Calculated properties

surface reaction CCHCCCHCHCC_ads → CCCHCHCC_ads + CHC_ads over Rh(100)
functional: r2SCAN+rVV10//rev-vdW-DF2
remark: the same calculation in rev-vdW-DF2 missed its lab check; the barrier may be too low, as DFT didn't follow the whole path
forward activation barrier from the adsorbed reactant: 1.02 eV

surface reaction CH3CH2OH_ads → CH2CH2OH_ads + H_ads on Ru(0001) with 5.9 × 10¹⁴ cm⁻² of preadsorbed Cl, surface cell area 1.02 nm²
functional: RPBE//rev-vdW-DF2
remark: the barrier may be too high, as the path starts above the reactants' lowest state
forward activation barrier from the adsorbed reactant: 1.29 eV
reverse activation barrier from the separately adsorbed products: 0.54 eV
ETS(covered) − ETS(clean), both relative to the gas phase: 0.26 eV

the reaction SiH3N(C(CH3)(NCH(CH3)2))(CH(CH3)2)* → SiH2N(C(CH3)(NCH(CH3)2))(CH(CH3)2)* + H* on Ni/Si-terminated NiSi(010) (axes b < a < c)
functional: r2SCAN+rVV10//rev-vdW-DF2
remark: the same calculation in rev-vdW-DF2 missed its lab check; a lower, chelated state may have been missed
forward activation barrier from the adsorbed reactant: 0.05 eV

transfer of one hydrogen atom from H2O2* to the surface, leaving OOH*, on Mo(110) initially covered with 2.3 EtCp groups/nm², surface cell area 1.75 nm²
functional: optB88-vdW//rev-vdW-DF2
remark: the same calculation in rev-vdW-DF2 missed its lab check on clean surfaces' barriers; an adsorbed state may be short-lived; only an estimate, as no saddle converged; the top lies below the separated reactants or products
forward activation barrier from the adsorbed reactant: -0.01 eV

the reaction Al(N(CH3)2)2(EtCp)* → Al(N(CH3)2)2* + (EtCp)* on Al-terminated RuAl(100)
functional: RPBE//rev-vdW-DF2
remark: an adsorbate's ring lies on the surface, and has nearly left its metal
forward activation barrier from the adsorbed reactant: 0.35 eV

surface reaction HCOOH_ads → HCOO_ads + H_ads on Ir(111) with 7.8 × 10¹⁴ cm⁻² of preadsorbed Cl, surface cell area 1.03 nm²
functional: r2SCAN+rVV10//rev-vdW-DF2
remark: the same calculation in rev-vdW-DF2 missed its lab check on clean surfaces' barriers; the search may have missed a lower arrangement of the layer
forward activation barrier from the adsorbed reactant: 0.95 eV
reverse activation barrier from the separately adsorbed products: 0.94 eV
ETS relative to the gas-phase reactant: 0.60 eV

MoSi2(110) surface step MoO(OH)Br2(a) → MoO2Br2(a) + H(a) (tetragonal phase, Mo/Si-terminated)
functional: r2SCAN+rVV10//rev-vdW-DF2
remark: the same calculation in rev-vdW-DF2 missed its lab check
forward activation barrier from the adsorbed reactant: 1.02 eV

reaction C2H2* → 2 CH* on Al/Cu-terminated η2-CuAl(001) (axes b < c < a)
functional: optB88-vdW//rev-vdW-DF2
remark: the same calculation in rev-vdW-DF2 missed its lab check
forward activation barrier from the adsorbed reactant: 2.24 eV
ETS relative to the gas-phase reactant: 0.07 eV

reaction AlCl3* → AlCl2* + Cl* on Al-terminated θ-CuAl2(001) precovered with 2.2 dmap per nm², 1.83 nm² cell, dmap: 1-dimethylamino-2-propoxide
functional: RPBE//rev-vdW-DF2
remark: the surface itself rearranges; the layer rearranges into a higher form than its reference, and a lower one may exist
forward activation barrier from the adsorbed reactant: 0.72 eV

reaction Ni(iPr-dad)2* → Ni(iPr-dad)* + iPr-dad* on Al/Ni-terminated NiAl(110) precovered with 7.3 CH3 per nm², 1.64 nm² cell, iPr-dad: 1,4-diisopropyl-1,4-diazabutadiene
functional: optB88-vdW//rev-vdW-DF2
remark: the same calculation in rev-vdW-DF2 missed its lab check on clean surfaces' barriers
forward activation barrier from the adsorbed reactant: 1.96 eV
ETS relative to the gas-phase reactant: 0.90 eV